DFT results

Q: What does PET-OMat-S (machine-learned potential) give for Pt3IrSi4 [Cm] (-1.5% uniaxial strain along [001])?
A: The mean atomic volume is 15 Å3/atom.

Task: estimate the PBE result for hexagonal ZrHf₅N₆ [P-62m, no. 189].
Answer: a 5.482 Å, length of lattice vector c 5.459 Å, crystallographic density Dx 12.48 g/cm³, mean nearest-neighbour distance 2.271 Å, shortest bond length from N to its first coordination sphere 2.267 Å and maximum distance from N to its first-shell neighbors 2.299 Å

Q: What does GFN1-xTB (tight binding) give for rhombohedral ordered GaP₀.₂As₀.₈ [R3m, no. 160]?
A: The modulus of rigidity (Hill average) is 31.30 GPa, the Young's modulus E in the Hill approximation is 79.75 GPa, the elastic stiffness c11 is 105.5 GPa, the elastic stiffness c12 is 38.45 GPa, the elastic stiffness c13 is 32.22 GPa and the elastic stiffness c33 is 112.2 GPa.

Q: What does LDA give for orthorhombic ordered Mg₀.₅Zn₀.₅HfO₃ [Pmc2₁, no. 26]?
A: The hole effective mass mh* harmonically averaged over directions is 1.028 m₀.

Task: estimate the PBE+D3(BJ) result for trigonal Sn₂VSe₆ [P-3m1, no. 164].
Answer: mean atomic volume 23 Å3/atom

Q: What does PBE give for tetragonal ordered GeS₀.₅Te₀.₅ [P4/mmm, no. 123] (at p = 1.5 GPa)?
A: The calculated bandgap is 0.0 eV.

Q: What does HSE06@PBE give for tetragonal ordered MgHf₀.₅Zr₀.₅O₃ [P4/mmm, no. 123]?
A: The calculated Eg (direct) is 2.644 eV.

Task: estimate the PBE result for LiNbWO6 [R3].
Answer: a 5.248 Å, length of lattice vector c 13.73 Å, crystallographic density Dx 5.774 g/cm³ and mean nearest-neighbour distance 1.884 Å